DFT results

Crystal  System  Theory  Remark  ⟨Ba–X⟩ bond length [angstrom]  Shortest Ba bond length [angstrom]  Effective number of neighbours coordinating barium  Maximum displacement d_max of Ba from its ideal site [angstrom]  ⟨Zr–X⟩ bond length [angstrom]  Shortest Zr bond length [angstrom]
perovskite BaZrO3 with 1 In for Zr and 1 F for O in 8 formula units  lowest arrangement found, stress-free, space group Pm  r2SCAN+rVV10  not checked against measurements; its symmetry isn't settled  2.953  2.820  11.6  0.05  2.096  1.951